First-principles data

ωB97M-V//ωB97X-D3(BJ) run on gaseous SiCl(NH3), name: amminechlorosilicon finished: Si-centred 3p character of the orbital holding the additional electron in the fragmented anion = 92 %, Cl-centred 3p character of the orbital holding the additional electron in the fragmented anion = 7 %, RMS radius of the excess-electron orbital in the fragmented anion = 1.9 Å